Simulation summary

Formula	Space group	Method	Remark	RPBE activation energy for H₂S dissociation from the gas phase [eV]
hexagonal InNiPr(112̄1) slab	P6̄2m, hexagonal	RPBE	on the PrNi side of (11−21), with the saddle 0.30 eV below the gas	0.00
hexagonal BNi₆Si₂(112̄1) slab	P6̄2m, hexagonal	RPBE	on the NiB side of (11−21)	0.00